r2SCAN predicts that an In atom (bonded to 5 O; 3.36 Å from the defect) at interstitial H (charge -1; as a hydroxyl; nearest metals Zn at 2.4 Å, Zn at 2.6 Å, In at 2.8 Å, Zn at 3.2 Å and In at 3.3 Å) in amorphous InGaZnO4 of low density (5.53 g/cm³) (remark: not checked against measurements; a learned potential made the glass; metals trap two of the electrons, and in HSE06 such forms are almost never as stable as charge +1; without the cell's charged background, about 0.2 eV higher per unit of positive charge; with the core hole its sign may differ) has an initial-state In 1s core-level binding energy shift relative to the In average in the defect-free film of -0.12 eV and an In 1s binding energy shift without final-state effects, relative to the same atom in the absence of the defect of -0.03 eV.